crystal	system	method	remark	change in adsorption energy from the clean surface (positive if weaker) [eV]
N2H4 adsorbed on Rh(211) precovered with 1.7 (Cp) per nm²	1.78 nm² cell	RPBE//rev-vdW-DF2	the same calculation in rev-vdW-DF2 missed its lab check on clean surfaces; the search may have missed a lower arrangement of the layer; the clean surface's cell may differ in width	0.34